First-principles data

Compound	Symmetry	Theory	Electron effective mass [m_e]
Zn8Te7S	F-43m	r²SCAN	0.17
monoclinic Be1 Cs2 O2	P2_1/c	r²SCAN, without spin-orbit coupling, over all directions	0.43
La3BiO7	Cmcm	HSE06 with spin-orbit coupling where it matters, over all directions	0.78
tetragonal Cs2 I4 Pt1	P4/mmm	r²SCAN+rVV10, without spin-orbit coupling, over all directions	0.67
Lu3AlO6	R-3	r²SCAN, without spin-orbit coupling, over all directions	0.41
Y2CS	R-3m	r²SCAN	0.19
monoclinic K1 Li1 O4 Zn3	Cm	HSE06 with spin-orbit coupling where it matters, over all directions	0.35
ZnPo	F-43m	r²SCAN, without spin-orbit coupling, over all directions	0.02